DFT results

crystal	case	method	remark	energy position of peak 5 of 5 in the O K-edge X-ray absorption near-edge structure [eV]
amorphous Ga2O3	O atom (neighbours Ga at 1.86 Å (which has 5 O), Ga at 1.88 Å (4 O), Ga at 2.01 Å (4 O); 2.1 Å from the defect) at an O vacancy (charge +2; the missing O was bonded to 3 Ga; nearest metals Ga at 1.9 Å, Ga at 2.2 Å, Ga at 2.9 Å, Ga at 3.0 Å and Ga at 3.2 Å), 1 eV broadening, energy scale calibrated to ZnO's measured peak	r2SCAN with a full core hole	such values missed their lab check; a learned potential made the glass; includes a lasting rearrangement of the glass	542.8
amorphous In-Ga oxide (In:Ga = 1:5)	O atom (neighbours Ga at 1.86 Å (which has 4 O), Ga at 1.92 Å (5 O), In at 2.05 Å (5 O)), defect-free, quenched sample 1, 1 eV broadening, energy scale calibrated to ZnO's measured peak	r2SCAN with a full core hole	such values missed their lab check; a learned potential made the glass	543.7
amorphous InGaZnO4 with a low mass density of 4.75 g cm⁻³	O atom (neighbours Ga at 1.77 Å (which has 4 O), Ga at 1.79 Å (4 O); 2.46 Å from the defect) at an O vacancy (charge 0; the missing O was bonded to 1 In, 2 Ga and 1 Zn; nearest metals Ga at 1.6 Å, In at 2.1 Å, Ga at 2.2 Å, Zn at 2.5 Å and Ga at 2.9 Å), spectral broadening 1 eV, measured ZnO peak used as the energy calibration standard	r2SCAN with a full core hole	such values missed their lab check; a learned potential made the glass	545.1
amorphous indium gallium zinc oxide with an atomic ratio of In:Ga:Zn = 1:1:2	O atom (neighbours Zn at 1.88 Å (which has 4 O), Zn at 1.98 Å (4 O), Zn at 2.01 Å (4 O), In at 2.27 Å (5 O)), quenched, defect-free, sample ID 7, 1 eV broadening applied, energy calibrant: measured ZnO peak	r2SCAN with a full core hole	such values missed their lab check; a learned potential made the glass	546.9